Simulation summary

DFT (LDA) predicts that Sn$_{4}$Cu$_{2}$Ni (C2/m) (+2% [001] uniaxial strain, lateral dimensions fixed) has a DOS near E$_{F}$ (about ±0.2 eV) of 0.355 states/eV per atom, a strain energy E$_{s}$ of 3.614 meV atom⁻¹ and a uniaxial stress (tension positive) of 2.948 GPa.

optB88-vdW predicts that GaCuNi$_{2}$ (P4/mmm) has a DOS near E$_{F}$ (about ±0.2 eV) of 0.318 states/eV per atom.